Crystal & Space group & Method & Mean Ag–neighbor distance (3 nearest neighbors) [Å] \\
\hline
Ag3 Cu1 Nb4 O12 & P1 & r2SCAN & 2.338 \\